Computed values

formula; system; method; remark; infrared intensity lost (per cell, as that of one line of the same height) [km/mol]
hydroxylated (0001) surface of α-Al2O3 at a bridging OH coverage of 15.3 nm⁻²; "loss peak (mostly the O-H stretch of OH bonded to two Al; the higher in wavenumber of 2 such) in the infrared difference spectrum (after less before, reacting groups only, field normal to the surface, 20 cm-1 line width) of the step O-H* + Si(nPr)Cl3 → O-Si(nPr)Cl2* + HCl, A_cell = 1.4 nm²"; r2SCAN+rVV10; "not checked against measurements; the product may have lower forms"; 36
(10-10) face of AlN whose topmost Al atoms each carry one NH2 and whose topmost N atoms each carry one H; loss peak (mostly the N-H stretch of weakly hydrogen-bonded NH bonded to three Al) in the infrared difference spectrum (after less before, reacting groups only, field normal to the surface, 20 cm-1 line width) of the step N-H* + MoO2Cl2 → N-MoO2Cl* + HCl, A_cell = 0.9 nm²; r2SCAN+rVV10; "not checked against measurements; the product may have lower forms"; 16
α-cristobalite SiO2(101) with 4.9 single silanols per nm²; loss peak (mostly the symmetric C-H stretch of CH3 bonded to Si) in the infrared difference spectrum (after less before, reacting groups only, field normal to the surface, 20 cm-1 line width) of the step O-SiMe3* + BCl3 → O-BCl2* + SiMe3Cl (earlier: SiMe3(NMe2) binds at O-H and loses NMe2 as HNMe2), 1.6 nm² cell; r2SCAN+rVV10; "not checked against measurements; the product may have lower forms"; 2.1
β-Si3N4(0001) with NH2 and NH coverages of 6.0 and 6.0 nm⁻²; loss peak (mostly the scissor of NH2 bonded to Hf) in the infrared difference spectrum (after less before, reacting groups only, field normal to the surface, 20 cm-1 line width) of the step N-HfCl(NH2)2* + NH3 → N-Hf(NH2)3* + HCl (earlier: HfCl4 binds at N-H and loses Cl as HCl, then NH3 replaces the grafted group's Cl with NH2, releasing HCl (twice)), A_cell = 1.5 nm²; r2SCAN+rVV10; "not checked against measurements; the product may have lower forms"; 43
amorphous InGaZnO4 slab bearing 6.9 OH per square nanometer of surface; loss peak (mostly the O-H stretch of hydrogen-bonded OH bonded to Ga and In) in the infrared difference spectrum (after less before, reacting groups only, field normal to the surface, 20 cm-1 line width) of the step O-SiH3* + H2O → O-SiH2(OH)* + H2 (earlier: SiH3(NiPr2) binds at O-H and loses NiPr2 as HNiPr2), A_cell = 1.2 nm²; r2SCAN+rVV10; "not checked against measurements; one small patch, and a learned potential made the glass; the product may have lower forms"; 10
H/Si(110) (H-capped everywhere but the reacting site); loss peak (mostly the Si-H stretch of SiH bonded to three Si) in the infrared difference spectrum (after less before, reacting groups only, field normal to the surface, 20 cm-1 line width) of the step Ge2H6(g) → GeH3* + GeH3* (at two bonded surface atoms (bare Si and bare Ge)), A_cell = 1.3 nm²; r2SCAN+rVV10; "not checked against measurements; the product may have lower forms"; 18
bare Ru(0001); loss peak (mostly the symmetric C-H stretch of CH2 bonded to C and three Ru) in the infrared difference spectrum (after less before, reacting groups only, field normal to the surface, 20 cm-1 line width) of the step Et* → CH2=CH2* + H* (earlier: Et is adsorbed alone), 1.0 nm² cell; r2SCAN+rVV10; "not checked against measurements; the product may have lower forms"; 4.9